Computed values

Crystal, Symmetry, Theory, Energy of formation [eV per atom]
orthorhombic FeSbO₄, "Pnc2, #30", r2SCAN+rVV10, -1.7
hexagonal Tl₃MnO₄, "P6₃, #173", r2SCAN+U, -1.1
triclinic Re₂O₄Cl₅, "P1, #1", r2SCAN+rVV10, -1.3
tetragonal Tl₂ZnSnSe₄, "P4₂/mcm, #132", r2SCAN+rVV10, -0.5